Computed values

formula & system & theory & remark & C_Q(²H) [MHz] & quadrupolar asymmetry parameter η$_{Q}$ \\
\hline
amorphous Ga-Zn oxide (Ga:Zn = 2:1) & H atom (neighbours Ga at 1.65 Å (which has 3 O), Ga at 1.90 Å (4 O); nearest O at 2.45 and 2.47 Å) at an O vacancy holding one H (charge -1; as H on metal; the missing O was bonded to 2 Ga and 2 Zn; nearest metals Ga at 1.6 Å, Ga at 2.1 Å, Zn at 2.4 Å, Zn at 3.3 Å and Zn at 3.4 Å) & HSE06 on r2SCAN geometries & such values missed their lab check, which had only other elements; a learned potential made the glass; metals trap two of the electrons; includes a lasting rearrangement of the glass & 0.064 & 0.29 \\